Simulation summary

When La substituting for Ni at the NiSi(101)/Si(111) interface (1.95×10¹⁴ cm⁻²) is calculated with HSE (remark: another sort of site lies lower; a lone dopant may differ; an idealized interface; the same calculation in r2SCAN failed its lab check), the substitutional site energy on the Ni site at the interface, relative to the main interface site is 0.00 eV and the energy at the Ni site in bulk NiSi relative to the main interface site is 3.88 eV.
We ran r²SCAN on Bi in place of P at the interface of In0.5Al0.5P on In0.5Ga0.5P(001) (1.55×10¹⁴ per cm²) and found that its energy at the P site in bulk In₀.₅Ga₀.₅P relative to the main interface site is 0.00 eV, its relative energy ΔE (substituting for P in In₀.₅Ga₀.₅P atomic layer 7, main interface site = 0) is 0.00 eV, its energy relative to the main interface site (P site, third atomic layer of In₀.₅Ga₀.₅P) is 0.00 eV, its relative energy when substituting for P in the first In₀.₅Ga₀.₅P atomic layer (main interface site = 0) is 0.11 eV, its relative energy (P site in the 2nd atomic layer of In₀.₅Al₀.₅P vs. main interface site) is 0.21 eV and its energy at the P site in bulk In₀.₅Al₀.₅P relative to the main interface site is 0.22 eV.
We ran HSE on B in place of Si at the interface of Er3Si5(11-21) on Si(001) (1.69×10¹⁴ per cm²) (remark: another sort of site lies lower; a lone dopant may differ; an idealized interface; the same calculation in r2SCAN failed its lab check) and found that its site energy w.r.t. the main interface site (substitutional, bulk-like Si) is 0.87 eV, its site energy when replacing a host atom in the third silicon atomic layer, with the main interface site taken as zero is 0.42 eV, its relative energy (Si site in the 2nd atomic layer of Er₃Si₅ vs. main interface site) is 0.14 eV, its energy relative to the main interface site (Si site, third atomic layer of Er₃Si₅) is 0.00 eV and its energy at the Si site in bulk Er₃Si₅ relative to the main interface site is 0.03 eV.
When substitutional Al at the SiO₂/Si(111) interface, Si site, abrupt interface model (1.95×10¹⁴ cm⁻²) is calculated with r²SCAN (remark: a nearly equal site gives another shift; energies inside the insulator are largely the cost of charging the slab; a lone dopant may differ; an idealized interface; this method failed its lab check), the site energy w.r.t. the main interface site (substitutional, bulk-like Si) is 0.81 eV, the energy change on moving the solute from the main interface site to a substitutional site in the 6th Si atomic layer is 0.75 eV, the site energy when replacing a host atom in the third silicon atomic layer, with the main interface site taken as zero is 0.53 eV, the relative energy when substituting for Si in the first Si atomic layer (main interface site = 0) is 0.06 eV, the substitutional site energy on the Si site at the interface, relative to the main interface site is 0.00 eV and the energy at the Si site in bulk SiO₂ relative to the main interface site is 1.97 eV.
We ran HSE on O as an interstitial at the interface of Si on Si0.75Ge0.25(001) (1.66×10¹⁴ per cm²) (remark: the alloy is an ordered stand-in; a nearly equal site gives another shift) and found that its E_rel of an interstitial in the Si₀.₇₅Ge₀.₂₅ interior vs. the main interface site is -0.01 eV, its energy difference, interfacial interstitial minus principal interface site is 0.00 eV and its ΔE (interstitial in Si bulk minus main interface site) is 0.03 eV.
When P in place of Si at the interface of NiSi(101) on Si(111) (1.95×10¹⁴ per cm²) is calculated with r²SCAN (remark: an idealized interface; this method failed its lab check), the site energy w.r.t. the main interface site (substitutional, bulk-like Si) is 1.28 eV, the energy change on moving the solute from the main interface site to a substitutional site in the 6th Si atomic layer is 1.22 eV, the site energy when replacing a host atom in the third silicon atomic layer, with the main interface site taken as zero is 1.05 eV, the relative energy when substituting for Si in the first Si atomic layer (main interface site = 0) is 0.83 eV, the relative energy when substituting for Si in the first NiSi atomic layer (main interface site = 0) is 0.00 eV and the energy at the Si site in bulk NiSi relative to the main interface site is 1.06 eV.
We ran r²SCAN on C in place of Ge or Si at the interface of Ge on Si(111) (1.95×10¹⁴ per cm²) and found that its site energy w.r.t. the main interface site (substitutional, bulk-like Ge) is 0.23 eV.
We ran r²SCAN on the Cu interstitial at the interface between Ge and the Si(111) substrate (1.95×10¹⁴ cm⁻²) (remark: another sort of site lies lower) and found that its ΔE (interstitial in Si bulk minus main interface site) is -0.01 eV, its energy difference, interfacial interstitial minus principal interface site is 0.00 eV, its relative energy when substituting for Ge in the first Ge atomic layer (main interface site = 0) is -0.34 eV, its dopant energy on the Ge lattice site in the second Ge atomic layer from the interface, relative to the primary interface site is -0.47 eV, its ΔE (interstitial in Ge bulk minus main interface site) is 0.59 eV and its site energy w.r.t. the main interface site (substitutional, bulk-like Ge) is -0.60 eV.